rev-vdW-DF2 gives adsorbed MoCl5 on Mo(321) with preadsorbed NH at 10.8 per nm² (slab area 1.11 × 10⁻¹⁴ cm² per cell) (remark: this method missed its lab check on clean surfaces; the layer rearranges into a higher form than its reference, and a lower one may exist; an adsorbed state may be short-lived; it may split as it lands) a change in adsorption energy from the clean surface (positive if weaker) of 3.26 eV.